Calculated properties

| Compound | Case | Theory | Remark | Result |
|---|---|---|---|---|
| reaction Mo(CH3C(CH2)(CH3)N)((CH3)3CN)(N(CH3)2)2* → Mo((CH3)3CN)(N(CH3)2)2* + CH3C(CH2)(CH3)N* on Si-terminated Mo3Si(110) | - | r2SCAN+rVV10//rev-vdW-DF2 | the same calculation in rev-vdW-DF2 missed its lab check | activation barrier from the adsorbed reactant 1.44 eV |
| SiN* dissociation to N* + Si* over Si-terminated NiSi2(111) | - | rev-vdW-DF2 | this method missed its lab check; the surface itself rearranges | activation barrier from the adsorbed reactant 1.08 eV |
| reaction H2* → 2 H* on Ru(0001) precovered with 1.3 PhEt per nm² | 1.59 nm² cell, PhEt: ethylbenzene | RPBE//rev-vdW-DF2 | - | activation barrier from the adsorbed reactant 0.20 eV; reverse activation barrier from the separately adsorbed products 0.84 eV; energy of the transition state relative to the gas-phase reactant -0.04 eV |
| N2H4* → NH2NH* + H* on Mo(110) precovered with 10.7 O/nm² | 1.12 nm² surface supercell | rev-vdW-DF2 | this method missed its lab check on clean surfaces' barriers; the layer has a lower arrangement that the search missed; the barrier may be too high, as the path starts above the reactants' lowest state | activation barrier from the adsorbed reactant 1.03 eV; energy of the transition state less that on the clean surface, both relative to the gas 0.22 eV |
| reaction chain-C6* → 2 CCC* on Al-terminated θ-CuAl2(001) | chain-C6: a chain of bare carbon atoms | optB88-vdW//rev-vdW-DF2 | the same calculation in rev-vdW-DF2 missed its lab check; a much lower path may exist | activation barrier from the adsorbed reactant 1.58 eV |
| Ti(CH3)* → Ti(CH2)* + H* on C49 TiSi2(021) (Si-terminated, a < c < b setting) | - | r2SCAN+rVV10//rev-vdW-DF2 | the same calculation in rev-vdW-DF2 missed its lab check; the barrier may be too low, as DFT didn't follow the whole path | activation barrier from the adsorbed reactant 0.94 eV |
| dissociation of SiCl3OC(CH3)(CHC(CH3)(O))* into acac* and SiCl3* on Si-terminated PtSi(011) (b < a < c setting) | acac: acetylacetonate | optB88-vdW//rev-vdW-DF2 | the same calculation in rev-vdW-DF2 missed its lab check; a lower, chelated state may have been missed; only an estimate, as no saddle converged | activation barrier from the adsorbed reactant 1.33 eV |
| reaction Ti(N(CH3)2)2Cl2* → Ti(N(CH3)2)2Cl* + Cl* on N/Ti-terminated TiN(100) | - | RPBE//rev-vdW-DF2 | - | activation barrier from the adsorbed reactant 1.03 eV; energy of the transition state relative to the gas-phase reactant 0.38 eV |
| the reaction SiFI3* → SiI3* + F* on Si-terminated IrSi(011) (axes b < a < c) | - | r2SCAN+rVV10//rev-vdW-DF2 | the same calculation in rev-vdW-DF2 missed its lab check; the path may rise further; only an estimate, as no saddle converged | activation barrier from the adsorbed reactant 0.32 eV; energy of the transition state relative to the gas-phase reactant -0.58 eV |
| elementary step Al(CH2CHCH2)(CH3)2* → Al(CH3)2* + CH2CHCH2* on CoAl(110) with mixed Al/Co termination | - | RPBE//rev-vdW-DF2 | a bond is so stretched that an adsorbate may be little more than its pieces; only an estimate, as no saddle converged | activation barrier from the adsorbed reactant 0.01 eV |
| the reaction AlH(CH3)2* → AlH(CH3)* + CH3* on Al-terminated γ-TiAl(110) | - | r2SCAN+rVV10//rev-vdW-DF2 | the same calculation in rev-vdW-DF2 missed its lab check; only an estimate, as no saddle converged; the slab's lower magnetic state isn't used | activation barrier from the adsorbed reactant 0.34 eV; energy of the transition state relative to the gas-phase reactant -1.47 eV |
| the reaction CH3F* → CH3* + F* on Rh(111) | - | rev-vdW-DF2 | this method missed its lab check; only an estimate, as no saddle converged | activation barrier from the adsorbed reactant 0.99 eV; energy of the transition state relative to the gas-phase reactant 0.75 eV |